PET-MAD-S 1.6 (machine-learned potential) run on Au2CuSn3 (P6322) finished: formation enthalpy = -0.07 eV per atom
BEEF-vdW run on Mg4Al3GaTe4Se6 (Cm) finished: formation enthalpy = -0.75 eV per atom